Formula	System	Method	Rise of the CuI (at 187.26 fs) [Å]	Rise of the CuI (at 229.11 fs) [Å]	Rise of the CuI (at 264.98 fs) [Å]	Rise of the CuI (at 312.81 fs) [Å]	Rise of the CuI (at 366.62 fs) [Å]	Rise of the CuI (at 438.37 fs) [Å]
I-modified Cu(111) (6.1 I nm⁻² added to the bare surface)	recoil ejection of CuI from the surface, kick along the outward normal to the group CuI as a whole with ligands that it shared with its neighbours, which has 9 Cu-Cu and 2 I-Cu bonds to the surface and whose Cu lies 2.22 Å below the highest atom, 0.66 nm² cell at 0 K, one trajectory after a recoil of 5.973 eV	r2SCAN molecular dynamics	3.51	4.07	4.51	5.04	5.53	6.00